First-principles data

r²SCAN molecular dynamics run on O2Si, O knock-on, α-quartz structure, bonded to 2 Si, 180-atom cell at 0 K, kicked about 3° off the line of one of its bonds, towards that neighbour, 3° from pointing at a bonded neighbour, 71° from the c axis, on a line that passes 0.1 Å from the Si atom 1.6 Å ahead (remark: this method missed its lab check in oxides; the pseudopotentials are a few % off in the closest collision; from the kinematics of one head-on collision with a free atom) finished: minimum Xe ion energy to give the threshold recoil (for any lasting damage) = 127 eV, minimum electron energy to give the threshold recoil (for any lasting damage) = 281 keV
rev-vdW-DF2 run on elementary step CHCN* + * → CH* + CN* on Al-terminated NiAl(100) (remark: not checked against measurements) finished: reaction energy (each species adsorbed separately) = 0.13 eV
ωB97X-D3(BJ) run on gas-phase proton-transfer reaction Ga(CH3)2F + HF → Ga(CH3)F2 + CH4 finished: reaction entropy at 298 K and 1 bar = -11.4 J/(mol K), zero-point contribution to the reaction enthalpy = 5.5 kJ/mol
RPBE ΔSCF on r²SCAN+rVV10 geometries run on bare Cu(111) surface, surface Cu atom (bonded to 9 Cu, and to N of the adsorbate; 0.2 Å above the adsorbate-free surface's top heavy atom) beside intact adsorbed SiH2(NEt2)2, coverage 0.67 per nm² (remark: its lab check passed, but had no case like this) finished: core-level Cu 2p3/2 binding energy (from the Fermi level, calibrated to one measured line) = 932.56 eV, core-level Cu 2p3/2 binding-energy shift (relative to the substrate's own line) = -0.25 eV
r²SCAN on HSE06 geometries run on 4H-CSi, complex formed by substitutional Cl on the C site and substitutional vanadium on the Si site, 4H polytype, charge -1, spin 3/2, on the hexagonal site of C and the hexagonal site of Si, about Cs symmetry finished: net spin on all the C atoms = 0.20 electrons, net spin on all the Cl atoms = 0.11 electrons, net spin on all the Si atoms = 0.43 electrons, net spin on all the V atoms = 2.26 electrons
r²SCAN + transition-state theory run on interstitial Cl in amorphous In-Ga-Zn oxide (In:Ga:Zn = 1:3:2), mean over sites (remark: a learned potential made the glass; not checked against measurements; a lower hop is often missed; one hop doesn't show how mobile it is) finished: log10 of the lowest-barrier hop's rate per second (charge -1, Cl moves to another place, at 100 °C) = -5.1, log10 of the lowest-barrier hop's rate per second (charge -1, Cl moves to another place, at 250 °C) = 0.0, log10 of the lowest-barrier hop's rate per second (charge -1, Cl moves to another place, at 400 °C) = 2.9
rev-vdW-DF2 run on 4-layer GaSe stack in AbbA BccB CaaC AbbA stacking order, sites lettered from the bottom, anions in capitals (remark: not checked against measurements; sensitive to the choice of valence shells) finished: interlayer binding energy (per interface) = 15.64 meV/Å²
r²SCAN+rVV10 run on Ru(0001), with a quarter layer of O in hcp hollows (2×2), band of the umbrella of CH3 bonded to Pt (the higher in wavenumber of 2 such; one mode per cell) at the reacting site after the step Pt(MeCp)Me3 → C9H15Pt* + H* (Pt(MeCp)Me3 dissociates at a C-H bond of the ring's methyl), 1.0 nm² cell (remark: not checked against measurements; the product may have lower forms) finished: infrared intensity (per cell, field normal to the surface) = 31 km/mol
r²SCAN+rVV10 run on EtSH adsorbed on GaN(10-10), with one OH on each top Ga and one H on each top N, coverage 1.01 per nm², intact finished: deformation energy of the surface = 0.09 eV, deformation energy of the adsorbate = 0.04 eV, interaction energy of the deformed adsorbate and surface = -0.67 eV, nonlocal dispersion term of the adsorption energy = -0.29 eV
hybrid DFT (HSE06) run on monoclinic O2Zr, complex formed by substitutional Sr on the Zr site and substitutional Ta on the Zr site (SrZr–TaZr), charge -2, spin 1/2, about C1 symmetry, nucleus: Ta with 7 O at 1.95 to 2.27 Å, part of the defect and with the most spin (remark: transition-metal guests' couplings missed their lab check; much of the isotropic part may be the PAW potential's error; the PAW potential made test molecules' isotropic parts too large; the orbital term is left out, and may be large; the isotropic part lacks core polarization; in a test radical the isotropic part was over 25% off the all-electron value) finished: principal ¹⁸¹Ta hyperfine value (smallest in size) = -336 MHz, principal ¹⁸¹Ta hyperfine value (middle in size) = -395 MHz, principal ¹⁸¹Ta hyperfine value (largest in size) = -567 MHz
r²SCAN+rVV10//rev-vdW-DF2 run on conversion of adsorbed CH3OH to adsorbed CH2OH plus adsorbed hydrogen on Ir(111) covered beforehand by 1.9 hfac per nm², 1.61 nm² cell, hfac: hexafluoroacetylacetonate (remark: the same calculation in rev-vdW-DF2 missed its lab check on clean surfaces' barriers; any barrier to entering the layer is left out) finished: energy of the transition state relative to the gas-phase reactant = -0.24 eV
HSE06 ΔSCF on r²SCAN geometries run on beta-Ga2O3 in C2/m, Al on Ga's site next to Mg on Ga's site, charge -1, on the Ga site with 6 O at 1.94 to 2.08 Å, atom: O with 1 Ga at 1.81 Å, 1 Al at 1.83 Å and 1 Mg at 2.03 Å, 1.8 Å from the defect (remark: such values missed their lab check) finished: core-level O 1s binding-energy shift (relative to the same site in the perfect crystal) = -0.97 eV, core-level O 1s binding-energy shift (relative to the mean over O's sites in the perfect crystal) = -1.20 eV
r²SCAN molecular dynamics run on monoclinic HfO2(-111), initially bare, with 1.5 HF per nm² added, recoil ejection of F from the surface, kick along the outward normal to the F atom, which has 1 F-Hf bond to the surface and lies 0.07 Å below the highest atom, 1.31 nm² cell at 0 K, one trajectory after a recoil of 8.014 eV finished: gain in potential energy (at 6.14 fs) = 1.20 eV, gain in potential energy (at 12.94 fs) = 2.60 eV, gain in potential energy (at 19.26 fs) = 3.44 eV, gain in potential energy (at 27.61 fs) = 4.22 eV, gain in potential energy (at 36.56 fs) = 4.72 eV, gain in potential energy (at 45.56 fs) = 5.03 eV
r²SCAN on r²SCAN+rVV10 geometries run on bare Rh(111) surface, surface Rh atom (bonded to 9 Rh, and to Ru of the adsorbate; level with the adsorbate-free surface's top heavy atom; one of 3 alike) beside reacted RuCp2 (split into C5H5Ru (on Rh) and C5H5 (on Rh)), coverage 1.01 per nm² (remark: other products may be lower) finished: Bader charge of Rh (ground state) = -0.09 e, Bader charge of Rh (with the core hole, counting its charge) = -0.21 e, range of the initial-state Rh 3d5/2 shifts over the like atoms (highest less lowest) = 0.08 eV
r²SCAN-D4/SMD//B3LYP-D4 run on Zr–O bond cleavage in Zr(OH)3-OZr(OH)3 (a cluster model of ZrO2) by H2SO4 in aqueous solution, 3 further explicit waters, etchant at 1 mol/L, its parts already together, a path on which the metal first binds the new group (remark: this method missed its lab check; includes the metal's uptake of water; the metal may hold too few waters; forms with a further bridge, which can be much lower, were left out) finished: Gibbs energy of the fourth transition state relative to the separated reactants (Zr-O breaks, 25 °C) = -98.5 kJ/mol
ωB97X-D3(BJ) run on gas-phase protolysis transition state [ReCl5···HN(CH3)2]‡ leading to Re(N(CH3)2)Cl4 + HCl, triplet path finished: H-Cl distance (forming bond) = 1.42 Å, H-Cl Mayer bond order (forming bond) = 0.69
DFT (r2SCAN) run on amorphous In-Ga-Zn-O (In:Ga:Zn = 4:1:1), O atom (of a hydroxyl; neighbours Zn at 2.06 Å (which has 4 O), In at 2.28 Å (6 O), In at 2.32 Å (5 O); H at 0.969 Å; 0.97 Å from the defect) at interstitial H (charge -1; as a hydroxyl; nearest metals Zn at 2.4 Å, In at 2.6 Å, In at 2.7 Å, In at 3.0 Å and In at 3.3 Å) (remark: such values missed their lab check; a learned potential made the glass; metals trap two of the electrons, and in HSE06 such forms are almost never as stable as charge +1; includes a lasting rearrangement of the glass) finished: quadrupole coupling C_Q of ¹⁷O = -5.74 MHz, field-gradient asymmetry η = 0.84
r²SCAN+rVV10 run on adsorbate-free Ge(100) with buckled Ge-Ge dimers in a p(2×2) arrangement, surface Ge atom (bonded to 3 Ge, and to Cl of the adsorbate; 0.6 Å below the adsorbate-free surface's top heavy atom) beside intact adsorbed TiCl4, coverage 0.78 per nm² finished: shortest bond length Ge-Ge = 2.47 Å, longest bond length Ge-Ge = 2.59 Å, bond length Ge-Cl (to the adsorbate) = 2.44 Å
PBEsol on HSE06 geometries run on GaInO4Zn in P2/m, complex formed by a Ga-on-Zn antisite and substitutional Li on the Zn site (GaZn–LiZn), Ga and Zn ordered in rows, charge +1, spin 1/2, about C1 symmetry, nucleus: Ga with 5 O at 1.87 to 2.12 Å, 1.92 Å from the atom with the most spin (remark: the isotropic part lacks core polarization) finished: isotropic ⁶⁹Ga hyperfine coupling a = -67.7 MHz, axial ⁶⁹Ga hyperfine coupling b (A∥ = a + 2b) = -0.95 MHz
hybrid DFT (HSE06) run on HfO4Zr in Pc, complex formed by substitutional N on the O site and substitutional N on the O site (NO–NO), polar orthorhombic phase, Hf and Zr in alternate (001) planes, charge -1, spin 1/2, on the O site with 2 Hf and 1 Zr at a mean 2.11 Å and the O site with 2 Hf and 2 Zr at a mean 2.19 Å, about C1 symmetry, nucleus: O with 2 Hf at 2.04 to 2.16 Å and 1 Zr at 2.15 Å, 2.68 Å from the atom with the most spin (remark: this charge is never the stable one) finished: principal ¹⁷O hyperfine value (smallest in size) = -7.13 MHz, principal ¹⁷O hyperfine value (middle in size) = -7.18 MHz, principal ¹⁷O hyperfine value (largest in size) = -28.4 MHz, core-polarization part of the isotropic ¹⁷O hyperfine coupling = 5.71 MHz
BEEF-vdW on rev-vdW-DF2 geometries run on clean aluminum (111) surface, ordered monolayer of the alcohol C10H5F17O (R-OH → RO* + ½ H2, R = 1H,1H,2H,2H-perfluorodecyl), 2.9 molecules per nm², 1 per cell (remark: this kind of calculation missed its lab check; such changes were mostly too negative; a thicker slab binds a little more weakly) finished: change in work function on coating = -0.61 eV
DFT (r2SCAN) run on amorphous In-Ga-Zn oxide (In:Ga:Zn = 1:3:6), Zn atom (with a share of the trapped electrons; neighbours O at 2.03, 2.06 and 2.07 Å; nearest metal Ga at 2.56 Å; 1.42 Å from the defect) at an O vacancy (charge 0; the missing O was bonded to 1 Ga and 3 Zn; nearest metals Zn at 1.4 Å, Ga at 1.6 Å, Zn at 2.4 Å, Zn at 2.6 Å and Zn at 3.3 Å) (remark: a learned potential made the glass; includes a lasting rearrangement of the glass) finished: gain of s electrons in the atom's sphere (relative to the same atom without the defect) = 0.06
rev-vdW-DF2 run on reaction Ru(Me-amd)2(CO)2* → Ru(CH3NC(CH3)NCH2)(Me-amd)(CO)2* + H* on Al-terminated RuAl(100) precovered with 2.5 CH3 per nm², 1.61 nm² cell, Me-amd: N,N'-dimethylacetamidinate (remark: this method missed its lab check on clean surfaces' barriers; the barrier may be far too high, as the path may not begin at the reactant's lowest pose) finished: activation barrier from the adsorbed reactant = 1.61 eV
r²SCAN ΔSCF on r²SCAN+rVV10 geometries run on pristine Cu2O(111), N atom (in C5H8N2; bonded to 3 C; one of 2 alike) of reacted 1,3-dimethylimidazol-2-ylidene (turned into C5H8N2O (with O from the slab, with no bond to the surface)), coverage 0.81 per nm² (remark: its lab check passed, but had no case like this; another termination may be more stable; the surface is metastable, as it has a lower form; includes a rearrangement of the slab; other products may be lower; less sure, as electrons probably drifted into a level that the hole pulls down) finished: core-level N 1s binding energy (from the vacuum level of the adsorbate-free surface, calibrated to one measured line) = 406.31 eV